First-principles data

r²SCAN gives CoZn15 in P-6m2, #187 an average volume per atom of 13.7 A^3/atom.